Calculated properties

AlAs (F-43m) with O on 1.56% of the As sites (3.4×10²⁰ cm⁻³), periodic array of neutral dopants, at the undoped r2SCAN lattice, site symmetry 3m, no spin-orbit coupling | LAK on r²SCAN geometries (remark: not checked against measurements) | theoretical centre of gravity of the majority-spin impurity band in the band gap above the top of the valence band: 0.97 eV | theoretical lower edge of the majority-spin in-gap impurity band relative to the VBM: 0.80 eV | theoretical upper edge of the majority-spin impurity band in the gap, measured from the valence band maximum: 1.02 eV | occupancy of the majority-spin in-gap impurity band: 100 % | degree of localisation on O of the majority-spin impurity band in the gap: 12 % | total projected weight on O's neighbors of the in-gap impurity states in the majority spin channel: 37 %
clean Ru(0001) surface after uptake of 4.0 I atoms/nm², reaction HI(g) → I(surface) + 1/2 H2(g), surface area of 0.76 nm² per cell | RPBE//r²SCAN+rVV10 (remark: r2SCAN+rVV10 missed its lab check) | mean energy of reaction for building up this coverage from zero: -1.82 eV
β-Si3N4(0001) surface with 6.0 NH2 groups and 6.0 NH groups per nm², etch step (*N)SiF3 + HCl(g) + NH3(g) → *NH + NH3(g) + SiClF3(g) (HCl breaking the last Si-N back bond, with NH3 as the proton's relay; once the site has reacted with 2 HF), simulation cell of 1.50 nm² | transition-state theory on HSE06-D3(BJ)//r²SCAN+rVV10 with a ωB97M-V cluster correction (remark: r2SCAN+rVV10 missed its lab check on barriers; a higher saddle may lie on the way; a proton is already shared or passed in the adsorbed state; the products lie above the transition state) | base-10 logarithm of the first-order rate constant in s⁻¹ for reaction of the adsorbed reactant at 25 °C: -10.4 | base-10 logarithm of the first-order rate constant in s⁻¹ for reaction of the adsorbed reactant at 250 °C: -0.7 | base-10 logarithm of the first-order rate constant in s⁻¹ for reaction of the adsorbed reactant at 600 °C: 4.5
TaN (P-62m), Mo migration by the vacancy mechanism, on Ta's site, paired with a vacancy of Ta | optB86b-vdW on r²SCAN geometries (remark: not checked against measurements; activation energies built on it missed their lab check) | in-plane migration barrier, (001) plane: 4.29 eV | E_m (3D), upper bound: 5.25 eV | highest transition-state energy among the impurity hops, referenced to the ground-state impurity–vacancy complex: 3.74 eV
one Br atom on free-standing graphene with a single C vacancy whose 3 rim atoms are replaced by N | RPBE-D3(0) on r²SCAN+rVV10 geometries (remark: r2SCAN+rVV10 missed the one such barrier measured; bonds of the sheet break open; the atom probably desorbs more easily than it passes; partly strain, at r2SCAN+rVV10's lattice constant) | energy barrier from its landing spot through the sheet to the opposite side: 6.25 eV | barrier to pass through the sheet from its deepest site: 6.26 eV
the reaction Al(C2H5)2(EtCp)* → Al(C2H5)(EtCp)* + C2H5* on Al-terminated Ni2Al3(10-11) | harmonic transition-state theory on r²SCAN+rVV10//rev-vdW-DF2 (remark: the same calculation in rev-vdW-DF2 missed its lab check on barriers) | log10 of the probability of reaction per surface impingement from the gas at 300 °C: 0.0
splitting of surface-bound CH3CH(CH3)OH into surface-bound CH3CH(CH2)OH and H on the iridium (111) surface already carrying 1.9 ethylcyclopentadienyl ligands per square nanometer, in-plane cell area 1.61 nm² | rev-vdW-DF2 (remark: this method missed its lab check on clean surfaces' barriers; any barrier to entering the layer is left out) | E_TS relative to the gas-phase reactant: 0.15 eV
aqueous cleavage of the Si-O bond of Si((CH2)3NH2)(OH)2-OSiH3 (a cluster model of a low-k film or a silane's monolayer) by water (helped by H3PO4), 1 M etchant, 3 more waters treated explicitly, associative channel | r²SCAN-D4/SMD//B3LYP-D4 (remark: this method missed its lab check; the change with temperature is unreliable) | decadic logarithm of the Eyring–Polanyi rate per bond in s⁻¹ at 80 °C with etchant at 1 mol dm⁻³: 3.2 | decadic logarithm of the Eyring–Polanyi rate per bond in s⁻¹ at 160 °C with etchant at 1 mol dm⁻³: 4.8
Pd at an Ti site in a-Ti42Si8N50, averaged over the different sites | RPBE on r²SCAN geometries (remark: not checked against measurements; a learned potential made the glass; sites were chosen for an easy hop of the host's atom) | migration barrier into a neighboring Ti vacancy: 0.46 eV
amorphous In-Zn oxide (In:Zn = 1:2), O atom (bonded to 2 In and 2 Zn at 2.02 to 2.15 Å), defect-free, quenched sample 5 | LAK on r²SCAN geometries (remark: such values missed their lab check; a learned potential made the glass) | ¹⁷O quadrupolar coupling constant C_Q: -2.01 MHz
V adatom on freestanding 1H-MoS2 (monolayer) with a triple S-column vacancy around one ring | r²SCAN+rVV10 (remark: not checked against measurements; leaving the opening costs more) | trans-sheet penetration energy barrier measured from the as-landed position: 1.57 eV
baddeleyite-type hafnium dioxide, Si-on-Hf substitution complexed with a Ca-on-Hf substitution, defect charge of -2 | DFT-r2SCAN (remark: such values missed their lab check) | O 1s initial-state CLS (binding-energy scale, perfect-crystal reference) of one atom at a distance of 4.2 Å from the defect centre: -0.91 eV
zinc-blende CdTe (F-43m), Sb on Cd's site, net spin 0 μB at charge +1 and 1 μB at charge 0 | DFT-r2SCAN (remark: from an extrapolated curve; such values missed their lab check) | E(q = 0, R_eq of q = +1) − E(q = 0, R_eq of q = 0): 0.67 eV
amorphous In-Ga-Zn oxide (In:Ga:Zn = 2:1:2), metal atom (of those within 4 Å) whose 1s level changes most at an O vacancy (charge +2) | LAK ΔSCF on r²SCAN geometries (remark: not checked against measurements; a learned potential made the glass; without the cell's charged background, about 0.2 eV higher per unit of positive charge; some sites include a lasting rearrangement of the glass) | Zn 2p BE shift vs. the defect-free film's Zn mean (average of the 3 sites with 3 O as bonded neighbors): 0.92 eV | Zn 2p BE shift vs. the defect-free film's Zn mean (average of the 9 sites with 4 O as bonded neighbors): 0.08 eV
amorphous multicomponent oxide with In, Ga and Zn cations in a mole ratio of 1:2:1, O atom (bonded to 3 Ga; 3.68 Å from the defect) at an O vacancy with one H 3.9 Å away (charge -1; as H on metal; the missing O was bonded to 1 In, 2 Ga and 1 Zn; the metals nearest to the vacant site are Ga at 1.8 Å, In at 2.0 Å, In at 2.2 Å, Zn at 2.5 Å and In at 3.2 Å) | DFT-r2SCAN (remark: not checked against measurements; a learned potential made the glass; the structure isn't a minimum in HSE06; metals trap two of the electrons, and in HSE06 such forms are almost never as stable as charge +1; without the cell's charged background, about 0.2 eV higher per unit of positive charge; with the core hole its sign may differ) | O 1s binding energy shift in the initial-state approximation, relative to the O mean in the pristine film: -0.32 eV | O 1s binding energy shift in the initial-state approximation, relative to the same atom without the defect: -0.33 eV
N_O defect near the interface between amorphous HfO2 and the amorphous InGaZn4O7 beneath it, at a depth of 2.8 Å in amorphous HfO2 from interface 2, with 3 Hf and 1 Zn nearest neighbors | TASK (remark: one site in one model; a metastable level in HSE06; includes a wider rearrangement of the stack; the same calculation in HSE06 missed its lab check) | E_t − E_v (+3/+2), a-InGaZn4O7: 0.64 eV
H-decorated V_Ga near the Si3N4/polar-face Al0.25Ga0.75N interface, 3.2 Å deep in Al0.25Ga0.75N, measured from interface 1, its cation face (0001) adjoining Si3N4 | DFT-HSE06 (remark: one site in one model; the defect moves or rebonds away from this site; this method missed its lab check) | isotropic Ga-69 hyperfine coupling constant of the atom with the largest spin density, charge state +3: 247.5 MHz
the aqueous reaction HF + H16Ge10 (SMILES [GeH2]1[GeH]2[GeH2][GeH]3[GeH2][GeH]1[GeH2][GeH]([GeH2]2)[GeH2]3) → H17FGe10 (SMILES [F][GeH]1[GeH2][GeH]2[GeH2][GeH]([GeH3])[GeH2][GeH]([GeH2]1)[GeH2]2), undissociated molecules at 1 mol/L in pure water, no explicit solvent | ωB97M-V/C-PCM//B3LYP-D4 (remark: checked against only a few measurements) | Gibbs free energy of reaction at 25 °C: 21.7 kJ mol⁻¹
antiferrodistortive strontium titanium oxide, Ag-on-Ti substitution, μ_tot(q = -2) = 1 μB, μ_tot(q = -3) = 0 μB | DFT-HSE06 (remark: depends on the cell's size; may include a distortion of the host itself) | mass-weighted lattice relaxation ΔQ between the -2 and -3 charge states: 3.62 amu^½ Å | largest atom displacement on changing charge state, -2/-3: 0.30 Å
(0001) face of AlN with three quarters of its outermost aluminum atoms bound to OH and the remainder to H2O, C atom (in C2H8N, which has no bond to the surface; bonded to 3 H and N; one of 2 alike) of reacted HNMe2 (turned into C2H8N (with H from the slab, with no bond to the surface)), coverage 1.00 × 10¹⁴ cm⁻² | r²SCAN on r²SCAN+rVV10 geometries (remark: the slab has an unscreened polarization field; the surface is metastable, as it has a lower form; other products may be lower) | ground-state partial charge on C from Bader analysis: 0.40 e | final-state partial charge on C from Bader analysis, including the charge of the core hole: -0.76 e | change in adsorbate Bader electron population from the ground state to the core-hole state (overestimates electron transfer): 0.10
Lu_Hf at the 180° domain wall on (010) in polar orthorhombic Hf0.5Zr0.5O2 (space group Pca2_1), wall propagation by O passage through the cation plane, tetragonal mode flipped with zero polar-layer shift (local Pbca stacking), (001)-layered cations, defect charge -1, located at (0, 0, 0) of the nonpolar prototype cell, areal defect density 1/(53 Å²) | r²SCAN+rVV10 (remark: not checked against measurements) | total barrier to moving the same area of domain wall with no defect present: 0.743 eV
amorphous Al2O3 surface with OH at an areal density of 7.2 nm⁻², C atom (bonded to 3 H and C; one of 12 alike) of intact adsorbed Hf(OtBu)4, coverage 0.45 × 10¹⁴ cm⁻² | PBEsol ΔSCF on r²SCAN+rVV10 geometries (remark: its lab check passed, but had no case like this; one small patch, and a learned potential made the glass; the surface is metastable, as it has a lower form; partly dissociated, with a bond stretched by over 18%; a bond of the surface opens) | binding energy E_b of the carbon 1s level with respect to the vacuum level of the surface without adsorbates (calibrated to one measured line): 289.51 eV
Al on Si's site near the interface of SiO2 on the polar faces of Al0.25Ga0.75N, 1.7 Å into the amorphous SiO2 from interface 1, the metal face, (0001), of Al0.25Ga0.75N against SiO2, at a site bonded to 4 O | DFT-HSE06 (remark: one site in one model) | total spin magnetization in charge state +1: 0.00 μB | distance from the Al atom to its nearest bonded neighbor, O, in the +1 charge state: 1.677 Å | intrinsic atomic orbital (IAO) partial charge of Al in charge state +1: 1.42 e
a single Fe adatom on 4H-SiC(0001), with one H on each top Si atom | transition-state theory on rev-vdW-DF2 with r²SCAN+rVV10's prefactor (remark: the same calculation in r2SCAN+rVV10 missed its lab check on barriers) | single-path hopping rate in the most favorable direction at 25 °C: 2.9 s⁻¹ | single-path hopping rate in the most favorable direction at 100 °C: 910 s⁻¹ | single-path hopping rate in the most favorable direction at 250 °C: 650000 s⁻¹ | single-path hopping rate in the most favorable direction at 400 °C: 2.5e+07 s⁻¹
clean RuO2(110) surface, ordered monolayer of the phosphonic acid C4H11O3P (R-PO(OH)2 → RPO3H* + H*, R = butyl, H* on a surface anion), grafting density 3.4 molecules/nm², 2 per simulation cell | rev-vdW-DF2 (remark: this kind of calculation missed its lab check; r2SCAN+rVV10's magnetism here may be an artefact; such changes were mostly too negative; a proton has passed between the heads, so the equation gives their average form; without spin, though the layer may be magnetic) | work function shift relative to the uncoated surface: -0.63 eV
additional H atom in a-Ta50C25N25, single cell, lowest-energy site, Ta neighbors at 1.91, 2.01 and 2.02 Å | DFT-r2SCAN (remark: a learned potential made the glass) | Bader effective charge of H: -0.57 e | approximate volume change per added H atom: 2.6 Å³ | largest single-atom displacement in the host matrix (species: C): 0.16 Å
wurtzite-structure ZnS with 41.7% of its cation sites occupied by Cd, zero external stress, random alloy modelled by one Zn28Cd20S48 SQS | DFT-HSE06 (remark: not checked against measurements) | thickness-mode electromechanical coupling coefficient kt²: 0.8 %
SiO2(101) (α-cristobalite, 4.9 single silanols/nm²), band of the O-H stretch of hydrogen-bonded OH bonded to Si (mixed with the O-H stretch of weakly hydrogen-bonded OH bonded to Hf and Si; the higher in wavenumber of 2 such; one mode per cell) at the reacting site after the step O-HfCl3* + glycol → O-HfCl2(OCH2CH2OH)* + HCl (earlier: HfCl4 binds at O-H and loses Cl as HCl), in-plane cell area of 1.6 nm² | DFT-PBEsol (remark: not checked against measurements; another conformer than in r2SCAN+rVV10; the product may have lower forms; rough, from few k-points) | in-plane IR intensity per cell (x + y): 990 km/mol
the second transition state in the aqueous oxidation of the Si-Si bond of SiF-Si at a corner of a ten-atom cage cut from silicon and capped with H, as on a (111) face (a cluster model of silicon) by H2O2 with HF, 3 further explicit waters, etchant at 1 mol/L, its parts already together, multistep oxidation; at this point: Si-O forms, Si-Si breaks, O-O breaks and H transfer | ωB97M-V/SMD//B3LYP-D4 | Wiberg bond order between the central Si and the leaving Si: 0.69 | partial charge on the central Si from IAO population analysis: 0.78 e | IAO charge q(Si) of the leaving atom: 0.12 e
single Al adatom at an W-substituted B-type step of Al(111), with every second edge atom replaced by W | transition-state theory on r²SCAN+rVV10 (remark: this method missed its lab check on barriers; the added element's arrangement is assumed; only a scale, as the barrier is under 3 kT) | hop frequency per pathway on the terrace at 25 °C: 1.7e+12 s⁻¹ | hop frequency per pathway on the terrace at 100 °C: 1.8e+12 s⁻¹ | hop frequency per pathway on the terrace at 250 °C: 1.9e+12 s⁻¹ | hop frequency per pathway on the terrace at 400 °C: 2e+12 s⁻¹
amorphous multicomponent oxide with In, Ga and Zn cations in a mole ratio of 5:1:6, O atom (bonded to 4 In; 2.61 Å from the defect) at an O vacancy holding one H (charge -1; as H on metal; the missing O was bonded to 4 In; nearest metals In at 1.5 Å, In at 2.1 Å, In at 2.2 Å, In at 2.5 Å and Zn at 3.7 Å) | DFT-r2SCAN (remark: such values missed their lab check; a learned potential made the glass; it may ionize in a larger cell; metals trap two of the electrons, and in HSE06 such forms are almost never as stable as charge +1) | ¹⁷O quadrupolar coupling constant C_Q: 2.58 MHz | quadrupolar asymmetry: 0.76
amorphous multicomponent oxide with In, Ga and Zn cations in a mole ratio of 4:2:3, In atom (with a share of the trapped electrons; neighbours O at 2.18, 2.19, 2.20 and 2.30 Å; nearest metal In at 3.03 Å; 1.41 Å from the defect) at an O vacancy with one H 3.4 Å away (charge -1; as H on metal; the missing O was bonded to 1 In, 1 Ga and 2 Zn; the metals nearest to the vacant site are In at 1.4 Å, In at 2.1 Å, In at 2.1 Å, Zn at 3.0 Å and Ga at 3.4 Å) | LAK ΔSCF on r²SCAN geometries (remark: not checked against measurements; a learned potential made the glass; metals trap two of the electrons, and in HSE06 such forms are almost never as stable as charge +1; without the cell's charged background, about 0.2 eV higher per unit of positive charge) | XPS chemical shift ΔE_b of the In 3d level relative to its mean in the defect-free film: -0.41 eV